{"compound": "MnAl2Te4", "space_group": "I-42m, tetragonal", "system": "(001) face, outermost layer a half layer of Mn, subsurface 2 Te", "method": "r2SCAN+rVV10", "outer atoms move out from slab middle (Mn) [Å]": -2.77}
{"compound": "tapiolite FeTa2O6", "system": "(100) face, outermost layer 2 O, subsurface O", "method": "r2SCAN+U", "outer atoms move out from slab middle (O) [Å]": 0.08}
{"compound": "MAX-phase Ti2GaN", "system": "(10-10) face, outermost layer a half layer of N, subsurface Ti2Ga", "method": "r²SCAN", "outer atoms move out from slab middle (N) [Å]": -0.15}
{"compound": "ZrIn", "space_group": "P4/mmm, tetragonal", "system": "(101) face, outermost layer ZrIn, subsurface ZrIn", "method": "r²SCAN", "outer atoms move out from slab middle (Zr) [Å]": -0.10, "outer atoms move out from slab middle (In) [Å]": 0.14}
{"compound": "TiCoAs", "space_group": "Pnma, orthorhombic", "system": "(210) face, outermost layer As, subsurface Ti", "method": "r²SCAN", "outer atoms move out from slab middle (As) [Å]": 0.11}
{"compound": "YTiGe", "space_group": "I4/mmm, tetragonal", "system": "(103) face, outermost layer a half layer of Ti, subsurface Ge", "method": "r²SCAN", "outer atoms move out from slab middle (Ti) [Å]": -0.19}
{"compound": "MgHg2S3", "space_group": "Cmc21, orthorhombic", "system": "(010) face, outermost layer S, subsurface MgHg2S2", "method": "r2SCAN+rVV10", "outer atoms move out from slab middle (S) [Å]": 0.15}
{"compound": "Sc5TiN6", "space_group": "C2/m", "system": "(10-1) surface, ending in Sc5TiN6 over Sc5TiN6", "method": "r²SCAN", "outer atoms move out from slab middle (N) [Å]": -0.03, "outer atoms move out from slab middle (Sc) [Å]": -0.05, "outer atoms move out from slab middle (Ti) [Å]": -0.20}
{"compound": "FePtSbO6", "space_group": "P-31c", "system": "(10-10) surface, ending in PtO2 (out of PtSbO4) over SbO2 (out of PtSbO4) and Fe2O4", "method": "r2SCAN+U", "outer atoms move out from slab middle (O) [Å]": -0.13, "outer atoms move out from slab middle (Pt) [Å]": -0.20}
{"compound": "Ag2PbO2", "space_group": "C2/c", "system": "(11-1) surface, ending in half a plane of Ag over PbO", "method": "r²SCAN", "outer atoms move out from slab middle (Ag) [Å]": -0.05}
{"compound": "NaHgPO4", "space_group": "Cmcm, orthorhombic", "system": "(100) face, outermost layer O, subsurface NaHgPO2", "method": "r²SCAN", "outer atoms move out from slab middle (O) [Å]": -0.07}
{"compound": "Zr6FeTe2", "space_group": "P-62m", "system": "(10-10) surface, ending in Zr over Te", "method": "r²SCAN", "outer atoms move out from slab middle (Zr) [Å]": -0.39}